DFT results

crystal	symmetry	case	method	remark	equilibrium activation energy of diffusion by Hf vacancies, from its most stable site (Hf-rich) [eV]	equilibrium activation energy of diffusion by N vacancies, from its most stable site (Hf-rich) [eV]	equilibrium activation energy of diffusion by Hf vacancies, from its most stable site (N-rich) [eV]	equilibrium activation energy of diffusion by N vacancies, from its most stable site (N-rich) [eV]
Hf1 N1	Fm-3m	Si impurity, rich limits from the elemental reference phases or the onset of spontaneous vacancy formation, neglecting secondary compound phases	r2SCAN meta-GGA	this method missed its lab check	6.50	3.29	3.84	4.17